DFT results

Calculations on the neutral Rh vacancy (V_Rh) (next to 6 Ga, 6 Rh and 2 Sc) in Sc-Rh-Ga compound ScRh4Ga3 [Pmmm] (32-atom supercell, referenced to the pure elements) with r2SCAN yield a formation enthalpy of 1.8 eV.
With PBEsol, we obtain for a neutral Cd vacancy (site 2 of 2) in YCd2BiO6 [R3] (30-atom cell, from the pure elements) a formation enthalpy of 5.5 eV.
Calculations on neutral interstitial Se (Se_i) in scandium(III) selenide (Sc2Se3) [P-31c] (selenium-rich, 40 atoms/cell) with AM05 (remark: doubtful: it includes the strain energy of another functional's geometry) yield a formation enthalpy of 1.1 eV.
With MS0, we obtain for a neutral Pd vacancy (12-fold site) in Pd3Ge [I4/mcm] (32-atom cell, Ge-rich) (remark: doubtful: it includes the strain energy of another functional's geometry) a formation enthalpy of 0.9 eV.
With r2SCAN, we obtain for a neutral P antisite on the As site (P_As) (site 1 of 3) in As5 Ga6 P1 [R3] (24-atom supercell, referenced to the pure elements) a formation enthalpy of -0.1 eV.
Calculations on a neutral S-on-Si antisite in Cs2SiS3 [C2/m] (36-atom cell, from the pure elements) with HSE06 yield a formation enthalpy of 4.4 eV.
Calculations on the neutral Si vacancy (V_Si) in zirconium zinc silicide (Zr2ZnSi) [Amm2] (28-atom supercell, referenced to the pure elements) with r2SCAN yield a formation enthalpy of 3.8 eV.
Calculations on a neutral Se-on-S antisite (site 1 of 2) in Ge5S2Se2Te [R3m] (40-atom cell, from the pure elements) with AM05 (remark: doubtful: it includes the strain energy of another functional's geometry) yield a formation enthalpy of -0.2 eV.
Calculations on the neutral Pt vacancy (V_Pt) in Mg-Pt-Al compound MgPt2Al [I4/mmm] (32-atom supercell, referenced to the pure elements) with HSE06 (remark: doubtful: it includes the strain energy of another functional's geometry) yield a formation enthalpy of 2.4 eV.
Calculations on neutral interstitial Zr (Zr_i) in zirconium vanadium selenide (ZrVSe4) [P21] (24-atom supercell, referenced to the pure elements) with PBEsol yield a formation enthalpy of -1.8 eV.
Calculations on a neutral Mo antisite on the vanadium site (Mo_V) (8-fold site) in V-Mo-Ir compound V6Mo5Ir [Immm] (24-atom supercell, referenced to the pure elements) with r2SCAN yield a formation enthalpy of 0.4 eV.
With HSE06, we obtain for the neutral Ga vacancy (V_Ga) (12-fold site) in Sr-Zn-Ga compound SrZn3Ga9 [P-1] (26-atom supercell, referenced to the pure elements) (remark: doubtful: it includes the strain energy of another functional's geometry) a formation enthalpy of 0.2 eV.
Calculations on the neutral Pt vacancy (V_Pt) (next to 1 Fe, 7 Ni and 4 Pt) in Fe-Pt-Ni compound FePt6Ni5 [Cmmm] (36-atom supercell, referenced to the pure elements) with HSE06 (remark: doubtful: it includes the strain energy of another functional's geometry) yield a formation enthalpy of 1.9 eV.
With r2SCAN, we obtain for the neutral Pd vacancy (V_Pd) in Ba-Pt-Pd compound BaPtPd2 [C2/m] (36-atom supercell, referenced to the pure elements) a formation enthalpy of 1.4 eV.
Calculations on a neutral Mg vacancy in Mg2CdZn2O5 [C2] (30-atom cell, from the pure elements) with r2SCAN yield a formation enthalpy of 8.9 eV.
Calculations on a neutral Ti-on-Si antisite in TiRh2Si [I4/mmm] (32-atom cell, from the pure elements) with PBEsol yield a formation enthalpy of 0.9 eV.
Calculations on a neutral Sb antisite on the Ni site (Sb_Ni) in indium nickel antimonide (InNiSb) [F-43m] (24-atom supercell, referenced to the pure elements) with r2SCAN (remark: doubtful) yield a formation enthalpy of 3.4 eV.
With HSE06, we obtain for the neutral Pd vacancy (V_Pd) (site 2 of 4) in Y-Nb-Pd compound YNb2Pd9 [P4/mmm] (24-atom supercell, referenced to the pure elements) (remark: doubtful: it includes the strain energy of another functional's geometry) a formation enthalpy of 2.2 eV.
With TPSS, we obtain for the neutral Li vacancy (V_Li) in Cl6 Li2 Te1 [P-31m] (27-atom supercell, referenced to the pure elements) (remark: doubtful: it includes the strain energy of another functional's geometry) a formation enthalpy of 4.2 eV.
With MACE-MPA-0 (machine-learned potential), we obtain for a neutral N interstitial in HfTi5V2N4 [Pm] (36-atom cell, from the pure elements) a formation enthalpy of -2.6 eV.
Calculations on a neutral Y antisite on the I site (Y_I) (site 3 of 5) in yttrium cobalt iodide (Y6CoI10) [P-1] (34-atom supercell, referenced to the pure elements) with PBEsol yield a formation enthalpy of 4.1 eV.
Calculations on a neutral Sn vacancy (site 1 of 2) in MgZnSn3O8 [Cm] (26-atom cell, from the pure elements) with r2SCAN yield a formation enthalpy of 10.5 eV.
With r2SCAN+SOC, we obtain for the neutral Ir vacancy (V_Ir) in Ru-Ir-Cu-Al compound Ru3Ir2Cu2Al3 [P-1] (30-atom supercell, referenced to the pure elements) (remark: doubtful: it includes the strain energy of another functional's geometry) a formation enthalpy of 1.5 eV.
With SOGGA, we obtain for a neutral In-on-Mg antisite (site 3 of 5) in Mg14InBi [P4/mmm] (32-atom cell, from the pure elements) a formation enthalpy of 0.0 eV.
Calculations on the neutral Si vacancy (V_Si) in barium monosilicide (BaSi) [Pnma] (silicon-rich, 32 atoms/cell) with HSE06 (remark: doubtful: it includes the strain energy of another functional's geometry) yield a formation enthalpy of 1.7 eV.
With SevenNet-l3i5 (machine-learned potential), we obtain for neutral interstitial Sr (Sr_i) in strontium hafnium nitride (SrHf3N4) [P63/mmc] (48-atom supercell, referenced to the pure elements) a formation enthalpy of 8.5 eV.
With PET-MAD-S 1.6 (machine-learned potential), we obtain for the neutral Zn vacancy (V_Zn) (12-fold site) in Au-Zn-Al compound Au2Zn2Al [P2/c] (30-atom supercell, referenced to the pure elements) (remark: doubtful) a formation enthalpy of 0.6 eV.
Calculations on a neutral Se antisite on the Tl site (Se_Tl) in lanthanum thallium selenide (LaTlSe2) [R-3m] (28-atom supercell, referenced to the pure elements) with r2SCAN yield a formation enthalpy of 3.3 eV.
Calculations on the neutral Hf vacancy (V_Hf) (site 1 of 4) in C2 Hf4 N5 Zr3 [P1] (42-atom supercell, referenced to the pure elements) with HSE06 (remark: doubtful: it includes the strain energy of another functional's geometry) yield a formation enthalpy of 2.2 eV.
With LAK, we obtain for a neutral Cu vacancy in AuCu4In [F-43m] (24-atom cell, from the pure elements) (remark: doubtful: it includes the strain energy of another functional's geometry) a formation enthalpy of 0.3 eV.
With MACE-MPA-0 (machine-learned potential), we obtain for neutral interstitial Se (Se_i) in Bi1 K1 S1 Se1 [R3m] (28-atom supercell, referenced to the pure elements) a formation enthalpy of 1.3 eV.
Calculations on the neutral Ni vacancy (V_Ni) (4-fold site) in gold nickel selenide (AuNi5Se8) [F-43m] (28-atom supercell, referenced to the pure elements) with PBEsol yield a formation enthalpy of 0.7 eV.